Computed values

Within r2SCAN+rVV10, monoclinic GdS2H2Cl [No. 11] is found to have an energy above hull of 0.0 meV/atom, a cohesive energy of 4.09 eV/atom and a density of 4.11 g/cm³.